Simulation summary

Crystal & Case & Method & Remark & Quadrupole coupling C_Q of ¹⁷O [MHz] \\
\hline
low-density amorphous InGaZnO4 (4.75 g/cm³) & O atom (bonded to 2 In and 2 Zn; 2.70 Å from the defect) at an O vacancy holding one H (charge +1; as H on metal; the missing O was bonded to 1 In and 3 Zn; nearest metals Zn at 1.9 Å, In at 1.9 Å, Zn at 2.0 Å, Zn at 3.1 Å and Zn at 3.2 Å) & LAK on r2SCAN geometries & such values missed their lab check; a learned potential made the glass & -2.48 \\